Compound	Space group	Case	Functional	Ionization potential [eV]
Li$_{3}$RhH$_{6}$(100)	#62	top layer Li, then LiH$_{2}$, from the bulk band edges	HSE06 hybrid DFT	6.1
ZnAl2Se4	I-4	(110) surface, ending in half a plane of AlSe2 over ZnAlSe2, from the bulk band edges	HSE06 hybrid DFT	7.2
TiVO$_{4}$(110)	#12	top layer O, then O and V, from the bulk band edges	HSE06 hybrid DFT	7.0
MnCrF$_{4}$(010)	#14	top layer F, then F and MnCr, from the bulk band edges	r²SCAN+U	5.0